Simulation summary

wurtzite GaN [P63mc], Mn on Ga's site next to S on N's site, charge +1, spin 2, about Cs symmetry, nucleus: Ga with 4 N at 1.93 to 1.96 Å, 3.28 Å from the atom with the most spin, mean of 2 alike by HSE06 hybrid DFT (remark: the isotropic part lacks core polarization) -> principal ⁶⁹Ga hyperfine value (smallest in size) 15.7 MHz, principal ⁶⁹Ga hyperfine value (middle in size) 16.3 MHz, principal ⁶⁹Ga hyperfine value (largest in size) 19.3 MHz
β-gallium(III) oxide [#12], point defect K(Ga), charge -1, spin 1/2, on the Ga site with 6 O at a mean 2.00 Å, about C1 symmetry, nucleus: Ga with 6 O at 1.94 to 2.08 Å, 4.13 Å from the atom with the most spin by HSE06 hybrid DFT (remark: this charge is never the stable one; the isotropic part lacks core polarization) -> principal ⁶⁹Ga hyperfine value (smallest in size) -9.27 MHz, principal ⁶⁹Ga hyperfine value (middle in size) -12.3 MHz, principal ⁶⁹Ga hyperfine value (largest in size) -12.6 MHz